Calculated properties

As1 Bi1 O3 [#33] by GLLB-SC => computed band gap in GLLB-SC 4.99 eV